Relaxed structures from a DFT study of interstitial H near the interface of GeO2 on Ge(001)

They can include metastable forms and reference structures, such as a clean host or a free molecule. Learned potentials proposed many of the starting structures, and made any amorphous part.

A periodic cell (Ge124H7O63, charge -1), relaxed in r2SCAN:
194
Lattice="11.3532 0 0 0 11.3532 0 0.4811 -0.3806 28.5721" pbc="T T T"
O 5.022 4.702 0.024
H 4.338 9.251 0.053
O 5.745 0.554 0.567
O 8.545 8.105 0.699
O 3.153 2.762 0.793
H 11.131 5.37 1.002
Ge 9.713 9.361 1.246
Ge 7.195 1.319 1.293
Ge 2.016 7.407 1.268
Ge 1.961 1.595 1.435
Ge 4.289 3.962 1.464
Ge 10.167 4.305 1.518
Ge 3.849 9.129 1.479
Ge 7.416 7.037 1.636
Ge 0.167 8.354 2.632
Ge 8.59 11.098 2.566
Ge 0.168 2.692 2.738
Ge 2.975 5.588 2.689
Ge 3.048 11.135 2.704
Ge 5.913 2.744 2.825
Ge 5.728 8.315 2.84
Ge 8.732 5.554 3.01
Ge 10.058 1.143 4.012
Ge 1.58 4.153 4.13
Ge 1.509 9.826 4.132
Ge 4.487 1.211 4.157
Ge 7.181 9.822 4.154
Ge 7.266 4.128 4.312
Ge 4.398 6.859 4.259
Ge 10.203 7.003 4.259
Ge 8.72 2.573 5.499
Ge 3.019 2.694 5.515
Ge 0.263 5.548 5.613
Ge 2.96 8.387 5.563
Ge 8.673 8.433 5.568
Ge 0.11 11.215 5.571
Ge 5.813 5.507 5.719
Ge 5.855 11.222 5.654
Ge 10.311 3.872 6.791
Ge 1.586 1.278 6.953
Ge 7.291 1.292 7.047
Ge 7.19 7.079 7.016
Ge 4.377 9.806 7.018
Ge 10.059 9.83 7.043
Ge 4.375 4.077 7.065
Ge 1.598 6.98 7.068
H 9.31 4.834 7.726
Ge 2.996 -0.096 8.39
Ge 0.25 2.674 8.428
Ge 8.682 -0.1 8.496
Ge 5.856 2.721 8.457
Ge 3.021 5.572 8.482
Ge 0.144 8.411 8.451
Ge 5.821 8.457 8.458
Ge 8.411 5.872 8.683
Ge 1.585 9.849 9.838
Ge 4.396 1.314 9.852
Ge 10.127 1.335 9.881
Ge 1.575 4.159 9.887
Ge 7.182 4.198 9.918
Ge 4.449 7.003 9.895
Ge 7.241 9.85 9.917
Ge 10.071 7.077 9.957
Ge 8.711 2.827 11.244
Ge 0.201 -0.1 11.285
Ge 5.779 -0.085 11.298
Ge 3.021 2.747 11.308
Ge 11.486 5.584 11.296
Ge 3.019 8.465 11.265
Ge 5.81 5.582 11.359
Ge 8.673 8.48 11.37
Ge 7.203 1.438 12.581
Ge 1.584 7.04 12.649
Ge 1.635 1.282 12.726
Ge 7.241 7.007 12.749
Ge 10.137 9.879 12.745
Ge 4.387 4.185 12.786
Ge 10.099 4.185 12.764
Ge 4.384 9.861 12.783
Ge 8.636 0.047 13.917
Ge 11.585 2.719 14.094
Ge 2.941 5.642 14.121
Ge 0.248 8.429 14.148
Ge 5.856 2.762 14.157
Ge 8.688 5.641 14.184
Ge 5.791 8.408 14.169
Ge 3.007 -0.08 14.293
Ge 7.328 9.912 15.324
Ge 10.081 1.302 15.405
Ge 1.619 4.151 15.53
Ge 7.265 4.199 15.584
Ge 10.196 7.004 15.585
Ge 4.276 7.054 15.637
Ge 4.54 1.3 15.675
Ge 1.575 9.809 15.753
Ge 9.175 8.985 16.583
Ge 10.9 10.803 16.739
Ge 8.962 2.934 16.81
Ge 6.046 -0.191 16.924
Ge 3.352 3.075 16.933
Ge 11.354 5.307 16.929
Ge 5.645 5.492 16.899
Ge 2.97 8.431 17.303
O 10.073 4.171 17.384
O 4.494 4.299 17.565
H 6.923 0.644 17.854
O 6.401 6.459 18.198
O 8.411 8.864 18.199
O 8.474 2.176 18.347
H 0.601 5.672 18.267
O 10.806 0.193 18.369
O 2.545 2.485 18.404
Ge 4.725 9.744 18.4
O 2.118 7.466 18.613
O 3.967 -0.25 19.258
O 10.693 7.532 19.355
O 6.734 3.906 19.573
Ge 9.207 8.427 19.687
O 5.528 8.77 19.666
O 1.117 9.777 19.711
Ge 8.244 3.028 19.842
Ge 6.372 7.242 19.764
Ge 0.975 8.037 19.82
Ge 11.077 10.822 19.923
Ge 2.615 2.97 20.077
O 9.622 4.022 20.212
O 3.842 4.183 20.338
O 1.121 3.765 20.471
O 7.976 7.483 20.47
O 9.722 9.874 20.54
Ge 5.511 4.424 20.734
Ge 3.971 0.234 20.921
O 11.491 0.769 20.975
O 5.654 6.151 20.951
O 2.862 1.566 21.083
O 8.038 1.915 21.174
Ge 10.962 3.906 21.321
O 5.596 0.708 21.357
O 1.259 7.62 21.496
O 3.501 10.221 21.892
Ge 6.571 1.926 22.13
O 10.897 5.453 22.078
O 5.893 3.543 22.202
O 10.7 2.771 22.617
O 5.701 8.419 22.586
Ge 11.235 1.113 22.666
Ge 0.441 6.743 22.785
O 10.041 0.013 23.245
Ge 4.422 9.49 23.177
O 3.426 2.811 23.621
O 10.463 7.564 23.626
O 1.29 0.968 23.694
O 7.723 6.423 23.696
O 6.973 1.532 23.764
Ge 6.133 7.177 23.775
O 4.694 6.134 23.946
O 1.726 6.234 23.861
H 3.947 3.519 24.019
O 3.234 8.609 24.106
O 5.014 10.824 24.142
Ge 3.202 6.916 24.542
Ge 6.553 0.089 24.647
Ge 2.114 2.217 24.603
Ge 9.255 6.716 24.608
O 7.913 10.343 24.594
Ge 9.511 -0.295 24.89
O 1.01 3.537 24.878
O 10.053 5.225 25.074
O 6.045 8.222 25.191
O 10.464 9.749 25.514
H 9.486 0.938 25.767
O 2.805 1.501 26.037
Ge 11.236 4.285 25.968
O 8.745 7.602 26.043
O 6.415 0.646 26.297
O 3.103 6.649 26.266
O 1.676 10.182 26.414
Ge 7.101 7.978 26.552
O 10.378 2.971 26.763
O 0.484 7.688 26.797
Ge 11.523 9.399 26.832
Ge 2.649 0.109 27.066
O 0.846 5.078 27.202
O 6.382 6.567 27.277
Ge 1.739 6.597 27.405
O 4.187 10.698 27.409
O 6.923 9.431 27.512
O 8.139 4.336 27.601
Ge 5.921 10.896 27.55
Ge 9.347 3.189 28.187
Ge 6.935 5.34 28.413
O 10.798 9.824 28.368
O 1.774 0.571 28.504
O 8.571 1.624 28.485

A periodic cell (Ge124H7O63, net moment 1 μB), relaxed in r2SCAN:
194
Lattice="11.3532 0 0 0 11.3532 0 0.4811 -0.3806 28.5721" pbc="T T T"
O 5.027 4.845 0.135
H 4.398 9.294 0.056
O 5.795 0.606 0.584
O 3.167 2.84 0.818
O 8.559 8.244 0.788
H 11.19 5.438 1.048
Ge 2.065 7.439 1.249
Ge 7.219 1.381 1.333
Ge 9.756 9.491 1.273
Ge 1.984 1.651 1.434
Ge 4.283 4.035 1.526
Ge 3.882 9.178 1.471
Ge 10.209 4.398 1.587
Ge 7.479 7.128 1.714
Ge 0.232 8.432 2.561
Ge 3.078 11.192 2.702
Ge 8.599 11.181 2.655
Ge 0.183 2.728 2.753
Ge 5.927 2.804 2.847
Ge 2.934 5.634 2.753
Ge 5.721 8.353 2.865
Ge 8.799 5.657 3.116
Ge 10.063 1.254 4.092
Ge 1.529 9.889 4.115
Ge 4.504 1.26 4.168
Ge 1.567 4.15 4.193
Ge 7.148 9.872 4.168
Ge 7.274 4.188 4.334
Ge 4.386 6.901 4.284
Ge 10.41 7.233 4.408
H 11.266 8.21 5.382
Ge 3.021 2.698 5.543
Ge 8.69 2.669 5.608
Ge 2.935 8.407 5.573
Ge 8.578 8.469 5.59
Ge 0.095 11.231 5.584
Ge 0.218 5.485 5.7
Ge 5.788 5.527 5.724
Ge 5.833 11.248 5.676
Ge 1.551 1.309 6.968
Ge 10.081 4.098 7.048
Ge 7.227 7.007 7.032
Ge 4.376 9.802 7.021
Ge 10.026 9.835 7.044
Ge 7.27 1.296 7.074
Ge 4.378 4.083 7.082
Ge 1.595 6.967 7.072
Ge 2.958 -0.109 8.402
Ge 8.655 5.569 8.414
Ge 11.471 8.388 8.431
Ge 8.665 -0.104 8.51
Ge 0.17 2.707 8.454
Ge 5.833 2.699 8.475
Ge 3.003 5.553 8.498
Ge 5.811 8.408 8.462
Ge 7.254 4.162 9.847
Ge 1.568 9.809 9.826
Ge 4.377 1.28 9.854
Ge 10.115 1.304 9.902
Ge 1.568 4.123 9.9
Ge 4.437 6.97 9.904
Ge 10.06 6.964 9.864
Ge 7.224 9.82 9.904
Ge 5.758 -0.13 11.293
Ge 11.539 -0.15 11.281
Ge 3.004 2.702 11.311
Ge 8.691 2.777 11.257
Ge 5.843 5.534 11.308
Ge 11.478 5.55 11.284
Ge 2.998 8.422 11.266
Ge 8.649 8.379 11.301
Ge 7.187 1.382 12.58
Ge 1.569 6.992 12.644
Ge 1.614 1.237 12.724
Ge 4.411 4.138 12.743
Ge 7.227 6.958 12.735
Ge 10.116 9.792 12.688
Ge 10.09 4.148 12.752
Ge 4.365 9.819 12.776
Ge 8.613 -0.049 13.886
Ge 11.557 2.668 14.087
Ge 2.952 5.589 14.088
Ge 11.57 8.37 14.135
Ge 5.84 2.71 14.153
Ge 8.671 5.592 14.171
Ge 5.769 8.354 14.153
Ge 2.98 -0.131 14.284
Ge 7.307 9.845 15.315
Ge 10.051 1.229 15.372
Ge 1.619 4.101 15.494
Ge 7.251 4.156 15.573
Ge 10.172 6.949 15.577
Ge 4.261 7.004 15.623
Ge 4.514 1.25 15.661
Ge 1.546 9.759 15.735
Ge 9.156 8.93 16.58
Ge 10.877 10.751 16.729
Ge 8.939 2.866 16.783
Ge 3.328 3.022 16.922
Ge 11.35 5.247 16.899
Ge 5.629 5.447 16.889
Ge 6.025 11.114 16.903
O 10.1 4.069 17.322
Ge 2.948 8.387 17.29
O 4.482 4.241 17.534
H 6.912 0.609 17.812
H 0.584 5.613 18.241
O 6.371 6.437 18.176
O 8.398 8.819 18.194
O 8.456 2.145 18.335
O 10.783 0.146 18.352
O 2.513 2.455 18.392
Ge 4.705 9.711 18.392
O 2.096 7.42 18.591
O 3.957 11.077 19.244
O 10.681 7.486 19.346
O 6.739 3.904 19.559
Ge 9.196 8.385 19.684
O 5.511 8.74 19.653
O 1.105 9.736 19.682
Ge 8.247 3.02 19.823
Ge 6.355 7.211 19.75
Ge 0.961 7.998 19.808
Ge 11.067 10.783 19.911
Ge 2.606 2.949 20.064
O 9.631 4.013 20.176
O 3.845 4.152 20.297
O 1.122 3.761 20.461
O 7.959 7.443 20.458
O 9.716 9.833 20.532
Ge 5.505 4.402 20.72
Ge 3.976 0.222 20.905
O 5.628 6.13 20.936
O 11.488 0.73 20.959
O 2.856 1.544 21.067
O 8.048 1.912 21.158
O 5.604 0.7 21.327
Ge 10.958 3.899 21.304
O 1.258 7.589 21.483
O 3.521 10.215 21.888
Ge 6.579 1.912 22.11
O 10.893 5.432 22.091
O 5.885 3.522 22.187
Ge 11.22 1.095 22.645
O 10.692 2.754 22.587
O 5.724 8.418 22.606
Ge 0.441 6.728 22.784
O 10.018 0.009 23.233
Ge 4.442 9.497 23.178
O 3.383 2.825 23.591
O 10.473 7.56 23.629
O 1.264 0.962 23.692
O 6.997 1.521 23.741
O 7.731 6.428 23.733
Ge 6.143 7.184 23.806
O 1.727 6.241 23.874
H 3.914 3.524 23.993
O 4.699 6.144 23.967
O 3.24 8.624 24.096
O 5.035 10.826 24.153
Ge 3.205 6.935 24.538
Ge 2.091 2.217 24.588
Ge 9.266 6.735 24.629
O 7.929 10.349 24.647
Ge 6.571 0.102 24.654
Ge 9.533 -0.283 24.895
O 0.983 3.528 24.894
O 10.06 5.253 25.129
O 6.045 8.223 25.225
O 10.533 9.784 25.5
H 9.524 0.957 25.766
O 2.81 1.497 26.008
Ge 11.255 4.313 26.001
O 8.768 7.649 26.053
O 6.425 0.701 26.293
O 3.104 6.715 26.271
O 1.732 10.153 26.498
Ge 7.13 8.035 26.57
O 10.403 3.025 26.842
O 0.455 7.722 26.919
Ge 11.531 9.442 26.866
Ge 2.671 0.139 27.079
O 0.893 5.106 27.216
Ge 1.759 6.636 27.416
O 6.434 6.656 27.376
O 6.954 9.498 27.515
O 4.217 10.773 27.471
Ge 5.955 10.961 27.562
O 8.139 4.376 27.675
Ge 9.377 3.26 28.257
O 10.749 9.938 28.358
O 1.791 0.646 28.503
Ge 6.98 5.42 28.496
O 8.634 1.683 28.558

A periodic cell (Ge124H7O63, charge +1), relaxed in r2SCAN:
194
Lattice="11.3532 0 0 0 11.3532 0 0.4811 -0.3806 28.5721" pbc="T T T"
O 5.026 4.823 0.105
H 4.431 9.277 0.066
O 5.799 0.564 0.579
O 3.17 2.827 0.816
O 8.588 8.236 0.789
H 11.144 5.437 1.026
Ge 2.072 7.433 1.231
Ge 7.214 1.39 1.277
Ge 9.777 9.485 1.279
Ge 1.977 1.648 1.426
Ge 4.289 4.028 1.504
Ge 10.181 4.356 1.514
Ge 3.892 9.168 1.471
Ge 7.462 7.11 1.639
Ge 0.249 8.412 2.585
Ge 8.63 11.228 2.599
Ge 0.189 2.754 2.741
Ge 2.949 5.638 2.728
Ge 3.072 11.178 2.687
Ge 5.922 2.787 2.822
Ge 5.751 8.338 2.852
Ge 8.742 5.6 3.015
Ge 10.082 1.272 4.078
Ge 1.54 9.879 4.129
Ge 7.175 9.925 4.097
Ge 4.497 1.251 4.152
Ge 1.557 4.198 4.184
Ge 10.302 7.034 4.177
Ge 7.274 4.159 4.313
Ge 4.391 6.909 4.271
Ge 8.918 8.694 5.336
Ge 3.005 2.7 5.522
Ge 8.712 2.678 5.602
Ge 2.956 8.416 5.578
Ge 0.135 11.264 5.572
Ge 5.735 5.457 5.686
Ge 0.214 5.586 5.686
Ge 5.861 11.257 5.665
H 7.928 7.598 6.121
Ge 1.572 1.325 6.978
Ge 10.109 4.127 7.02
Ge 4.393 9.818 7.008
Ge 7.288 1.307 7.066
Ge 4.351 4.045 7.093
Ge 1.616 6.997 7.082
Ge 10.119 9.882 7.09
Ge 7.028 6.777 7.26
Ge 2.976 -0.103 8.406
Ge 0.178 2.724 8.448
Ge 8.668 -0.099 8.512
Ge 5.84 2.688 8.483
Ge 2.997 5.547 8.502
Ge 8.698 5.509 8.485
Ge 0.157 8.389 8.468
Ge 5.778 8.444 8.515
Ge 4.385 1.28 9.869
Ge 10.126 1.313 9.901
Ge 1.567 4.126 9.915
Ge 7.246 4.132 9.892
Ge 4.416 6.963 9.932
Ge 10.072 6.979 9.891
Ge 1.589 9.827 9.852
Ge 7.247 9.824 9.928
Ge 0.195 -0.135 11.294
Ge 5.766 -0.128 11.308
Ge 3.01 2.706 11.322
Ge 8.7 2.76 11.287
Ge 5.844 5.536 11.33
Ge 11.486 5.553 11.305
Ge 2.996 8.427 11.299
Ge 8.658 8.381 11.33
Ge 7.19 1.376 12.607
Ge 1.621 1.247 12.74
Ge 1.57 6.995 12.67
Ge 10.128 9.802 12.703
Ge 4.411 4.139 12.762
Ge 10.095 4.15 12.77
Ge 7.231 6.959 12.756
Ge 4.377 9.821 12.796
Ge 8.618 -0.052 13.907
Ge 11.564 2.675 14.105
Ge 2.957 5.593 14.108
Ge 5.842 2.713 14.17
Ge 8.676 5.593 14.19
Ge 5.776 8.355 14.173
Ge 11.573 8.377 14.155
Ge 2.986 -0.125 14.297
Ge 7.313 9.845 15.333
Ge 10.056 1.232 15.385
Ge 1.623 4.106 15.513
Ge 7.252 4.158 15.588
Ge 4.266 7.008 15.64
Ge 10.177 6.954 15.598
Ge 4.518 1.253 15.678
Ge 1.552 9.767 15.749
Ge 9.162 8.935 16.599
Ge 10.883 10.757 16.744
Ge 8.938 2.865 16.795
Ge 3.331 3.026 16.938
Ge 11.352 5.249 16.92
Ge 5.635 5.452 16.907
Ge 6.03 11.117 16.917
O 10.095 4.075 17.321
Ge 2.952 8.395 17.3
O 4.488 4.243 17.541
H 6.919 0.615 17.819
O 6.372 6.446 18.189
O 8.396 8.83 18.206
O 8.451 2.143 18.34
H 0.58 5.608 18.266
O 10.788 0.157 18.361
O 2.505 2.469 18.401
Ge 4.706 9.719 18.406
O 2.088 7.423 18.582
O 3.959 11.091 19.243
O 10.677 7.495 19.341
O 6.744 3.909 19.564
Ge 9.197 8.395 19.696
O 5.508 8.744 19.661
O 1.107 9.74 19.675
Ge 8.248 3.018 19.832
Ge 6.356 7.218 19.767
Ge 0.958 8.002 19.805
Ge 11.074 10.79 19.921
Ge 2.606 2.963 20.075
O 9.642 4 20.171
O 3.852 4.161 20.297
O 1.128 3.78 20.479
O 7.96 7.455 20.471
O 9.723 9.841 20.541
Ge 5.511 4.404 20.728
Ge 3.971 0.232 20.908
O 11.496 0.736 20.967
O 5.638 6.132 20.952
O 2.854 1.555 21.072
O 8.047 1.91 21.165
O 5.6 0.701 21.331
Ge 10.958 3.9 21.313
O 1.256 7.588 21.477
O 3.502 10.223 21.881
Ge 6.576 1.912 22.115
O 10.874 5.438 22.09
O 5.888 3.524 22.194
O 10.696 2.756 22.6
O 5.696 8.417 22.569
Ge 11.225 1.097 22.654
Ge 0.426 6.736 22.776
O 10.028 -0.001 23.236
Ge 4.426 9.497 23.165
O 3.415 2.802 23.589
O 10.454 7.576 23.608
O 1.266 0.963 23.705
O 6.993 1.518 23.746
O 7.714 6.424 23.7
Ge 6.123 7.176 23.759
O 4.68 6.139 23.943
O 1.701 6.253 23.88
H 3.936 3.516 23.978
O 3.227 8.625 24.088
O 5.021 10.822 24.144
Ge 3.193 6.935 24.523
Ge 6.558 0.094 24.645
Ge 2.108 2.221 24.581
Ge 9.248 6.734 24.595
O 7.919 10.345 24.642
Ge 9.521 -0.283 24.89
O 1.024 3.557 24.874
O 10.061 5.26 25.093
O 6.027 8.232 25.171
O 10.496 9.776 25.525
H 9.509 0.959 25.755
O 2.811 1.512 26.019
Ge 11.259 4.319 25.956
O 8.743 7.628 26.032
O 6.4 0.683 26.289
O 3.097 6.711 26.26
Ge 7.099 8.024 26.517
O 1.719 10.168 26.477
O 10.398 3.015 26.771
O 11.802 7.727 26.925
Ge 11.531 9.446 26.861
Ge 2.66 0.146 27.073
O 0.867 5.105 27.205
O 6.384 6.632 27.294
Ge 1.746 6.628 27.391
O 6.917 9.463 27.498
O 4.193 10.768 27.503
Ge 5.935 10.937 27.549
O 8.139 4.385 27.623
Ge 9.364 3.243 28.175
Ge 6.957 5.421 28.419
O 10.794 9.935 28.382
O 1.775 0.649 28.502
O 8.589 1.681 28.477

A periodic cell (Ge124H7O63, charge -1), relaxed in r2SCAN:
194
Lattice="11.3532 0 0 0 11.3532 0 0.4811 -0.3806 28.5721" pbc="T T T"
O 5.022 4.811 0.107
H 4.319 9.285 0.051
O 5.785 0.576 0.584
O 3.169 2.818 0.814
O 8.59 8.224 0.774
H 11.136 5.438 1.006
Ge 7.21 1.372 1.323
Ge 2.026 7.433 1.302
Ge 9.762 9.475 1.316
Ge 1.977 1.643 1.441
Ge 4.283 4.022 1.516
Ge 10.185 4.369 1.538
Ge 3.853 9.167 1.485
Ge 7.463 7.117 1.663
Ge 0.182 2.741 2.735
Ge 0.187 8.394 2.667
Ge 3.052 11.175 2.72
Ge 8.595 11.187 2.655
Ge 5.915 2.789 2.845
Ge 2.944 5.622 2.753
Ge 5.733 8.358 2.837
Ge 8.749 5.604 3.04
Ge 10.072 1.272 4.078
Ge 4.495 1.25 4.174
Ge 1.55 4.169 4.187
Ge 1.522 9.873 4.164
Ge 7.17 9.851 4.166
Ge 7.265 4.171 4.328
Ge 4.413 6.904 4.263
Ge 10.225 7.048 4.292
Ge 3.023 2.717 5.541
Ge 0.117 -0.068 5.586
Ge 8.719 2.692 5.614
Ge 2.997 8.422 5.577
Ge 8.664 8.473 5.57
Ge 0.226 5.567 5.683
Ge 5.818 5.551 5.724
Ge 5.858 11.249 5.671
Ge 1.587 1.324 6.991
Ge 10.107 4.146 7.047
Ge 1.686 6.962 7.044
Ge 7.277 7.029 7.029
Ge 4.395 9.836 7.041
Ge 10.02 9.926 7.013
Ge 7.279 1.321 7.07
Ge 4.404 4.094 7.075
H 10.265 7.158 7.149
Ge 11.189 8.102 8.14
Ge 0.18 2.726 8.446
Ge 8.645 5.558 8.445
Ge 2.916 11.2 8.446
Ge 8.669 -0.066 8.515
Ge 5.821 2.688 8.476
Ge 3.043 5.554 8.503
Ge 5.833 8.415 8.451
Ge 1.428 9.668 9.708
Ge 4.359 1.264 9.843
Ge 7.237 4.15 9.85
Ge 10.14 1.319 9.912
Ge 1.574 4.142 9.9
Ge 10.019 6.933 9.943
Ge 4.45 6.997 9.914
Ge 7.24 9.828 9.902
Ge 2.979 8.471 11.224
Ge 0.234 11.184 11.236
Ge 5.761 -0.125 11.288
Ge 3.007 2.706 11.307
Ge 8.696 2.783 11.258
Ge 5.845 5.541 11.31
Ge 11.497 5.559 11.318
Ge 8.651 8.4 11.34
Ge 7.193 1.385 12.58
Ge 1.605 7.017 12.641
Ge 1.609 1.237 12.713
Ge 4.411 4.146 12.744
Ge 7.222 6.966 12.748
Ge 10.137 9.831 12.683
Ge 10.097 4.148 12.761
Ge 4.366 9.814 12.766
Ge 8.62 -0.038 13.894
Ge 11.565 2.666 14.089
Ge 2.958 5.597 14.095
Ge 11.579 8.384 14.124
Ge 5.845 2.717 14.15
Ge 8.676 5.599 14.172
Ge 5.767 8.361 14.162
Ge 2.989 -0.123 14.272
Ge 7.315 9.849 15.317
Ge 10.059 1.237 15.381
Ge 1.621 4.106 15.497
Ge 7.256 4.159 15.575
Ge 4.266 7.008 15.634
Ge 10.183 6.959 15.569
Ge 4.517 1.255 15.658
Ge 1.554 9.768 15.729
Ge 9.167 8.935 16.58
Ge 10.886 10.755 16.73
Ge 8.95 2.877 16.788
Ge 3.333 3.029 16.923
Ge 11.354 5.258 16.896
Ge 5.635 5.448 16.894
Ge 6.03 11.12 16.902
O 10.097 4.091 17.34
Ge 2.945 8.389 17.288
O 4.488 4.244 17.547
H 6.909 0.606 17.828
H 0.588 5.63 18.238
O 6.388 6.42 18.193
O 8.403 8.817 18.196
O 8.472 2.147 18.343
O 10.799 0.154 18.358
O 2.517 2.463 18.399
Ge 4.704 9.712 18.383
O 2.102 7.429 18.608
O 3.956 11.075 19.248
O 10.682 7.491 19.37
O 6.739 3.89 19.564
O 5.506 8.738 19.65
Ge 9.197 8.394 19.688
O 1.108 9.741 19.71
Ge 8.251 3.014 19.829
Ge 6.358 7.215 19.754
Ge 0.965 8.002 19.82
Ge 11.07 10.79 19.915
Ge 2.609 2.952 20.068
O 9.627 4.014 20.199
O 3.844 4.16 20.314
O 1.125 3.756 20.483
O 7.957 7.46 20.471
O 9.712 9.847 20.533
Ge 5.509 4.402 20.722
Ge 3.974 0.218 20.907
O 5.642 6.129 20.945
O 11.49 0.738 20.966
O 2.866 1.549 21.074
O 8.047 1.904 21.164
O 5.603 0.693 21.336
Ge 10.959 3.894 21.32
O 1.263 7.585 21.494
O 3.508 10.216 21.894
Ge 6.577 1.908 22.114
O 10.896 5.427 22.109
O 5.889 3.521 22.19
O 10.686 2.747 22.602
O 5.7 8.411 22.591
Ge 11.235 1.094 22.655
Ge 0.439 6.731 22.795
Ge 4.43 9.495 23.181
O 10.056 -0.014 23.252
O 3.401 2.84 23.6
O 10.463 7.567 23.625
O 1.29 0.973 23.687
O 6.99 1.521 23.748
O 7.721 6.427 23.719
Ge 6.131 7.181 23.792
O 1.72 6.249 23.893
H 3.922 3.548 23.998
O 4.687 6.144 23.977
O 3.235 8.626 24.112
O 5.031 10.828 24.143
Ge 2.105 2.229 24.592
Ge 9.256 6.732 24.62
Ge 3.198 6.938 24.564
O 7.93 10.347 24.623
Ge 6.568 0.093 24.653
Ge 9.528 -0.284 24.904
O 0.992 3.538 24.885
O 10.058 5.25 25.105
O 6.045 8.242 25.196
O 10.486 9.78 25.56
H 9.502 0.969 25.755
O 2.82 1.511 26.015
Ge 11.247 4.309 25.988
O 8.752 7.635 26.046
O 6.434 0.673 26.297
O 3.1 6.707 26.294
O 1.708 10.186 26.46
Ge 7.109 8.013 26.553
O 10.386 3.007 26.797
O 0.467 7.724 26.887
Ge 11.538 9.442 26.888
Ge 2.669 0.142 27.074
O 0.875 5.104 27.208
O 6.402 6.604 27.292
Ge 1.745 6.632 27.441
O 4.213 10.752 27.435
O 6.934 9.461 27.519
O 8.13 4.36 27.643
Ge 5.949 10.935 27.564
Ge 9.36 3.231 28.221
O 10.824 9.915 28.417
O 1.795 0.635 28.502
O 8.598 1.66 28.517
Ge 6.96 5.406 28.453
